Calculated properties

compound	case	theory	harmonic wavenumber of the highest-frequency mode [1/cm]
aqueous [Rh(C6H5N3)(OH)(H2O)4]²⁺	octahedral, singlet, ligand bound by 1 ring N, protonated at ring N; ligand, in any protonation state: benzotriazole	B3LYP-D4/C-PCM with no outer waters	3782